Simulation summary

Crystal  Symmetry  Case  Theory  Remark  Result
monoclinic NbTa4CrGe6  P2/m  -  LDA  -  total magnetic moment per atom 0.23 Bohr magnetons per atom
tetragonal MgB2SiN4  I-42m  -  TASK  -  electron band mass 0.41 m_0
tetragonal Zr3Ba4Se10  I4/mmm  -  HSE06  -  computed minimum direct band gap 1.078 eV
orthorhombic NiOBr  Pmmn  -  BEEF-vdW  -  density of states within about 0.2 eV of the Fermi energy 0.556 states/eV per atom; spin polarization near EF 42.35 %; maximum local spin moment 0.692 μ_B
tetragonal Ni5Fe  P4/mmm  (001) plane strained biaxially by +1%  PBEsol+DMFT  -  computed E_gap 0.00 eV
hexagonal AlMnNb  P63/mmc  ferromagnetic (0001) sheets with alternating magnetization  HISS  doubtful  ΔE vs. FM start 470.5 meV per Mn atom
tetragonal Sn3Ni4CoY2  P-4m2  -  PET-OMat-S (machine-learned potential)  without LO-TO splitting  highest-frequency Γ mode without LO–TO splitting 252 cm^-1
trigonal InNi2AuSb  P3m1  -  r2SCAN  -  mass per unit volume 10.77 g/cm^3; nearest-neighbor distance averaged over all atoms 2.590 Å; lattice parameter a 4.246 Å; c 5.441 Å; average distance from the Au site to its 11 nearest neighbors 2.869 Å
cubic Ni2Si3Ge  Pn-3m  -  MACE-MPA-0 (machine-learned potential)  -  atomic volume 14.1 Å³ per atom
hexagonal CuCo5  P-6m2  -  HISS  -  density of states within about 0.2 eV of the Fermi energy 0.381 states/eV per atom; spin polarization near EF -49.72 %; maximum local spin moment 2.110 μ_B
trigonal In3As2Sb  P-3m1  -  WC  doubtful: it includes the strain energy of another functional's geometry  formation energy -0.05 eV/atom
tetragonal NpPSe  P4/nmm  -  PET-OMat-S (machine-learned potential)  -  VRH shear modulus G 41.19 GPa; VRH Young's modulus 104.0 GPa; elastic stiffness coefficient c11 142.6 GPa; elastic stiffness coefficient c12 60.91 GPa; elastic stiffness coefficient c13 51.92 GPa; elastic stiffness coefficient c33 77.71 GPa